Calculated properties

Cu2CdSiSe2Te2 (Fmm2), on the lattice of Cu2ZnSiSe2Te2 by HSE06 -> calculated smallest direct gap 1.319 eV
YRuPdSi$_2$ (I-4m2) by optB88-vdW -> N(E) within ~0.2 eV of E$_F$ 0.484 states/eV per atom
ScGaAl$_2$N$_4$ (Cmmm), uniaxially strained by +2.4% along [100], zero transverse strain by PET-OMat-S (machine-learned potential) -> elastic strain energy 7.401 meV atom⁻¹, uniaxial stress σ (positive in tension) 10.03 GPa
RuAg3 (P-6m2), on the lattice of RuRh3 by WC (remark: doubtful) -> total magnetic moment per atom 0.11 μB/atom